At the PBEsol ΔSCF on r²SCAN geometries level, the N(O)-Hᵢ associate in cuprite (Cu₂O) (charge 0, atom: O with 4 Cu at 1.83 to 1.87 Å, 3.3 Å from the defect) (remark: such values missed their lab check) shows a core-level O 1s binding-energy shift (relative to the perfect crystal) of -0.12 eV.

At the ωB97M-V/C-PCM//B3LYP-D4 with no outer waters level, the aqueous equilibrium [In(H2O)6]³⁺ + C5H10NO2S⁻ ⇌ [In(C5H10NO2S)(H2O)4]²⁺ + 2 H2O (ligand, in any protonation state: L-methioninate) (remark: the same calculation in ωB97M-V/SMD missed its lab check) shows a log10 of the binding constant at 25 °C of 29.4.

At the CCSD(T)//ωB97X-D3(BJ) level, the gas-phase dissociative ionization e⁻ + RuOF → RuF + O⁺ + 2 e⁻ (remark: not checked against measurements; a large triples correction; a ground state's spin is unsure) shows a thermochemical threshold energy at 0 K of 18.92 eV.

According to HSE06, the Siᵢ defect in 2H-MoS₂ (P6₃/mmc, hexagonal) (remark: a lower state may be missing; a further charge may be stable; this method missed its lab check) has a highest stable charge of 2 e and a lowest stable charge of -2 e.

At the DD-PBE0 on HSE06 geometries level, the C(O) defect in MgO (charge +2, spin 1, about C2v symmetry, nucleus: O with 6 Mg at 2.08 to 2.14 Å, 3.27 Å from the atom with the most spin, mean of 4 alike) (remark: this charge is never the stable one) shows an isotropic ¹⁷O hyperfine coupling a of -1.49 MHz, an axial ¹⁷O hyperfine coupling b (A∥ = a + 2b) of -0.97 MHz, a quadrupole coupling eQVzz/h of ¹⁷O of -0.47 MHz and a net spin on the atom (in its Voronoi cell) of 0.009 electrons.

At the r²SCAN+rVV10 level, wurtzite ZnO alloyed with Mg at 16.7% of the cation sites ((0001) film, equibiaxial strain -2%, one SQS realization, cell contents Zn₄₀Mg₈O₄₈) shows a volume per cation site of 22.96 Å³, a c/a ratio of 1.669, a mean internal parameter u of 0.3707 and a mean in-plane stress (positive if tensile) of -4.5 GPa.

According to r²SCAN+rVV10, an N dangling bond (backed by three Ga) near the interface of HfO2 on GaN(0001) (1.1 Å into the GaN from interface 2, the N face, (000-1), of GaN against HfO2, total charge 0, reaction: N• + H2 → N-H + H) (remark: one path at one site in one model; the released atom ends up bonded, not free; not checked against measurements) has a reverse barrier of 0.95 eV.

At the r²SCAN level, an added In atom in a-Ta₄N₅ (initial guess: largest voids, structure relaxed, mean across sites) (remark: a learned potential made the glass) shows a Bader charge of In (at rest) of 0.43 e, a Bader volume of In (at rest) of 17.9 Å³, a magnetic moment of In (at rest) of 0.0 μB and a distance from In to its nearest atom (at rest) of 2.35 Å.

At the r²SCAN on r²SCAN+rVV10 geometries level, a C atom (in C13H17HfO4; bonded to H, O and 2 C) of the adsorbed product of the step O-Hf(MeCp)2(OMe)* + O3 → O-Hf(MeCp)(OMe)(MeCpO3)* (earlier: Hf(MeCp)2Me(OMe) binds at O-H and loses Me as CH4) on α-cristobalite SiO₂(101) surface with 4.9 single silanol groups per nm² (adsorbed at a surface density of 0.61 × 10¹⁴ per cm²) (remark: the product may have lower forms) shows a Bader charge of C (ground state) of 0.46 e, a Bader charge of C (with the core hole, counting its charge) of -0.53 e and an adsorbate's gain of Bader electrons with the core hole (which overstates the charge transfer) of 0.07.

At the one-shot HSE06 on r²SCAN+rVV10 orbitals and geometries level, an isolated slab with 7 metal-atom layers built from bulk ferroelectric Pca21 Hf₀.₅Zr₀.₅O₂ in the (011) orientation (spontaneous polarization along c, Hf/Zr/Hf/Zr plane sequence, bare slab) (remark: not checked against measurements; includes the effect of the field from its faces' net charge; it may have no barrier to the lower form; only metastable) shows an excess energy per surface area (mean of both faces, relative to the crystal) of 1.655 J/m² and an energy relative to the bulk monoclinic (P21/c) phase of 619.1 meV per cation.

According to r²SCAN, a Ga atom (bonded to 4 O; 3.79 Å from the defect) at interstitial H (charge +1; as a hydroxyl; nearest metals Zn at 2.4 Å, Zn at 2.4 Å, In at 2.7 Å, In at 3.4 Å and Ga at 3.5 Å) in a-InGaZnO (In:Ga:Zn = 2:2:1) (remark: such values missed their lab check; a learned potential made the glass) has a quadrupole coupling C_Q of ⁷¹Ga of -19.6 MHz and a field-gradient asymmetry η of 0.64.

According to TASK on r²SCAN geometries, F-43m SiGe with [Pb_Ge] = 1.5×10²¹ cm⁻³ (6.25% of Ge sites) (ordered alloy, periodically repeated neutral dopants, lattice constants fixed at the undoped r2SCAN values, no SOC) (remark: not checked against measurements; other states lie between the host-like edges) has a calculated gap between the doped cell's filled and empty bands (at the sampled k-points) of 0.872 eV.